r²SCAN predicts that H diffusion along the Σ7 (321)[-111] symmetric tilt grain boundary in fcc Ir (remark: this method missed its lab check) has a segregation energy from its most stable site in bulk Ir (negative if bound) of -0.75 eV.